Simulation summary

(001) H-type lanthanum disilicate surface (space group P-1, No. 2), against: SiC / HSE06, as a correction to r2SCAN (remark: from the mean of two faces 0.5 eV apart; about 0.9 eV more on a face of like energy) / HSE06 ionization potential: 7.17 eV / EA (HSE06): 0.41 eV
LiSb(PO4)2 (space group C2/m, No. 12) / r²SCAN / magnetic moment: 0.0 μB per atom